Computed values

We ran r²SCAN+rVV10 on a loss peak (mostly the scissor of NH2 bonded to two Hf) in the infrared difference spectrum (after less before, reacting groups only, field normal to the surface, 20 cm-1 line width) of the step N-H* + MoO2Cl2 → N-MoO2Cl* + HCl on aminated monoclinic HfO2(001), with 3.8 bridging NH2 and 3.8 bridging OH per nm² (1.1 nm² cell) (remark: not checked against measurements; the product may have lower forms) and found that its decrease in IR intensity per cell (single-line equivalent, matched by peak height) is 33 km/mol.
We ran r²SCAN+rVV10 on a loss peak (mostly the O-H stretch of weakly hydrogen-bonded OH bonded to Si; the higher in wavenumber of 2 such) in the infrared difference spectrum (after less before, reacting groups only, field normal to the surface, 20 cm-1 line width) of the step O-H* + Hf(OiPr)4 → O-Hf(OiPr)3* + iPrOH on (101) surface of α-cristobalite SiO₂ with 4.9 Q³ silanols/nm² (1.6 nm² surface cell) (remark: not checked against measurements; the product may have lower forms) and found that its decrease in IR intensity per cell (single-line equivalent, matched by peak height) is 12 km/mol.